Computed values

SiO2 (space group P41212), low cristobalite, [100] uniaxial tensile loading, transverse and shear stresses relaxed by RPBE (remark: the same calculation in r2SCAN missed its lab check; the crystal gives way abruptly) → ideal tensile strength (first peak of the true stress) 41.5 GPa
conversion of Sc(OH)2(NHScF2(H2O))(H2O) into Sc(OH)2(NH2)(H2O) and ScF2Cl(H2O) by reaction with HCl in water, 1 M in pure H2O, no dissociation, no explicit solvent waters by r²SCAN-D4/SMD//B3LYP-D4 (remark: checked against only a few measurements) → Gibbs energy of reaction at 25 °C -107.5 kJ/mol
Rh(cyclohexa-1,3-diene)_ads + O_ads → Rh(cyclo[CH2CHCHCHCHCH])_ads + OH_ads on the (100) facet of rhodium, chd: 1,3-cyclohexadiene by harmonic transition-state theory on rev-vdW-DF2 (remark: this method missed its lab check on barriers; a lower path, on which other bonds change too, may exist) → log10 of the forward rate constant in s⁻¹ (200 °C, per site at unit coverages) 3.3, log10 of the forward rate constant in s⁻¹ (300 °C, per site at unit coverages) 4.9, log10 of the forward rate constant in s⁻¹ (400 °C, per site at unit coverages) 6.1
F diffusion along the Σ5 (310)[001] symmetric tilt grain boundary in fcc Ir by PBEsol (remark: the same calculation in r2SCAN missed its lab check) → activation energy including any defect formation (along [001]) 2.31 eV, activation energy including any defect formation (along [1-30]) 1.39 eV, activation energy in the easiest direction minus the bulk's -1.88 eV, activation energy in the easiest direction minus the bulk's, plus the segregation energy -3.56 eV
reaction AlH(CH3)2* → AlH(CH3)* + CH3* on Al/Sc-terminated Al3Sc(111) precovered with 2.5 Me-amd per nm², 2.03 nm² cell, Me-amd: N,N'-dimethylacetamidinate by RPBE//rev-vdW-DF2 (remark: the barrier may be too high, as the path starts above the reactants' lowest state; the surface itself rearranges; the layer rearranges into a higher form than its reference, and a lower one may exist; the reactant is unbound in this method, so this means little; the top lies below the separated reactants or products) → activation barrier from the adsorbed reactant -0.74 eV
zircon-type HfSiO4, point defect Co_Hf, spin magnetic moments of 4 and 3 μB in charge states -1 and -2, respectively by r2SCAN (remark: a real capture probably passes through an excited state; from an extrapolated curve; such barriers missed their lab check, and real ones can be far lower) → classical capture barrier from the configuration-coordinate curves (hole capture at charge -2) 0.59 eV
amorphous In-Ga-Zn oxide (In:Ga:Zn = 4:1:1), Zn atom (bonded to 4 O; 2.71 Å from the defect) at interstitial H (charge +1; as a hydroxyl; nearest metals In at 2.7 Å, Zn at 2.7 Å, Zn at 2.8 Å, In at 2.8 Å and In at 2.9 Å) by r2SCAN (remark: not checked against measurements; a learned potential made the glass; without the cell's charged background, about 0.2 eV higher per unit of positive charge; with the core hole its sign may differ) → initial-state Zn 1s binding-energy shift (relative to its element's mean in the defect-free film) 0.35 eV, initial-state Zn 1s binding-energy shift (relative to the same atom without the defect) 0.15 eV
cubic GaP, nearest-neighbor Te_P–H_i pair, charge +1, spin 1/2, about Cs symmetry, nucleus: Ga with 4 P at 2.34 to 2.38 Å and 1 H at 2.56 Å, 3.92 Å from the atom with the most spin, mean of 2 alike by DD-PBE0 on HSE06 geometries (remark: this charge is never the stable one) → net spin on the atom (in its Voronoi cell) 0.033 electrons
the aqueous equilibrium [Bi(C4H5O6)(H2O)7]²⁺ ⇌ [Bi(C4H4O6)(H2O)5]⁺ + 2 H2O + H⁺, ligand, in any protonation state: L-tartrate by ωB97M-V/C-PCM//B3LYP-D4 with no outer waters and a literature proton hydration energy (remark: the same calculation in ωB97M-V/SMD missed its lab check) → pKa at 25 °C -8.7
a-Ga-Zn-O (cation ratio Ga:Zn = 2:1), O atom (bonded to 2 Ga and 1 Zn; 3.57 Å from the defect) at interstitial H (charge +1; as a hydroxyl; nearest metals Ga at 2.4 Å, Zn at 2.5 Å, Ga at 2.5 Å, Ga at 2.6 Å and Zn at 3.3 Å) by LAK on r²SCAN geometries (remark: such values missed their lab check; a learned potential made the glass) → quadrupole coupling C_Q of ¹⁷O 5.11 MHz
amorphous In-Ga-Zn oxide (In:Ga:Zn = 1:3:6), O atom (bonded to 3 Ga; 3.63 Å from the defect) at an O vacancy holding one H (charge -1; as H on metal; the missing O was bonded to 1 In, 1 Ga and 2 Zn; nearest metals Zn at 1.6 Å, Zn at 1.8 Å, Ga at 2.2 Å, In at 2.3 Å and Zn at 2.6 Å) by r2SCAN (remark: not checked against measurements; a learned potential made the glass; it may ionize in a larger cell; metals trap two of the electrons, and in HSE06 such forms are almost never as stable as charge +1; without the cell's charged background, about 0.2 eV higher per unit of positive charge; with the core hole its sign may differ) → initial-state O 1s binding-energy shift (relative to its element's mean in the defect-free film) -0.07 eV, initial-state O 1s binding-energy shift (relative to the same atom without the defect) -0.31 eV
Zn2SnO4 (P4122) doped with Si on 3.12% of the Zn sites (7.7×10²⁰ cm⁻³), periodically repeated neutral dopants, site with 4 O neighbors and point symmetry 2, r2SCAN lattice constants of the pristine host, no SOC by r2SCAN (remark: not checked against measurements; another form is close in energy, and other methods may prefer it) → dopant scattering potential for electrons (rms matrix element times cell volume, between states 0.63 Å⁻¹ apart and 1.11 eV from the band edge) 90 eV Å³